Q: What does PET-OMat, by classical dynamics give for Zr3NbMoMnGe3 (space group Immm) (element: Mn, temperature: 1400, vacancies: 4) (remark: an upper limit)?
A: The base-10 logarithm of the manganese tracer diffusivity D* (or its upper bound) at 1400 K and 4% vacancies on the Mn sublattice, by MD using a universal MLIP is -7.79 cm²/s.